DFT results

With SevenNet-0 (machine-learned potential), we obtain for In2Al3As2Sb3 (space group R3m) (under biaxial strain of -3% in the (0001) plane) (remark: without LO-TO splitting) a highest-frequency Γ mode without LO–TO splitting of 308 cm-1.